Calculations on BaSr3SeTe3 (Amm2) with PET-OMAD-S (machine-learned potential) yield a shear modulus (Hill average) of 20.86 GPa, a Young's modulus (Hill average) of 52.28 GPa, a highest zone-centre vibration of the computed cell of 149.4 cm⁻¹, an energy of mixing from Ba4SeTe3 and Sr4SeTe3 in the Cmmm structure of 5.733 meV/atom, a Poisson's ratio (Hill average) of 0.253 and a longitudinal speed of sound in a polycrystal of 3.555 km/s. Calculations on Rb2PdSe2 (Immm, orthorhombic) with GGA-PBEsol yield a shear modulus (Hill average) of 14.10 GPa, a Young's modulus (Hill average) of 36.52 GPa, a Poisson's ratio (Hill average) of 0.295, a longitudinal speed of sound in a polycrystal of 3.099 km/s, a transverse speed of sound in a polycrystal of 1.671 km/s and an elastic Debye temperature of 181.5 K. With GGA-PBEsol, we obtain for CdHgZn6Se8 (P-42m, tetragonal) a shear modulus (Hill average) of 23.97 GPa, a Young's modulus (Hill average) of 63.62 GPa, an elastic constant C11 of 81.06 GPa and an elastic constant C12 of 51.47 GPa. With MACE-MPA-0 (machine-learned potential), we obtain for Ti4AgAu3Zn8 (I4/mmm) a shear modulus (Hill average) of 44.83 GPa, a Young's modulus (Hill average) of 118.8 GPa, a highest zone-centre vibration of the computed cell of 215.5 cm⁻¹, a Poisson's ratio (Hill average) of 0.325, a longitudinal speed of sound in a polycrystal of 4.353 km/s and a transverse speed of sound in a polycrystal of 2.215 km/s.